DFT results

CuIn3Se5 (P1, triclinic)
functional: r2SCAN+rVV10
bulk modulus: 38 GPa